DFT results

According to DFT-r2SCAN, an O atom (bonded to 2 In and 1 Zn; to 2 In, 1 Ga and 1 Zn without the defect; 1.74 Å from the defect) at interstitial H (charge -1; as a hydroxyl; nearest metals In at 2.5 Å, Ga at 2.6 Å, In at 2.8 Å, In at 2.8 Å and Zn at 2.9 Å) in InGaZnO₄ (amorphous, low density, 5.53 g/cm³) (remark: not checked against measurements; a learned potential made the glass; it may ionize in a larger cell; metals trap two of the electrons, and in HSE06 such forms are almost never as stable as charge +1; without the cell's charged background, about 0.2 eV higher per unit of positive charge; with the core hole its sign may differ) has an initial-state chemical shift of the O 1s binding energy from its mean in the defect-free film of -0.28 eV and an initial-state contribution to the O 1s binding energy shift, referenced to the same atom with no defect present of -0.24 eV.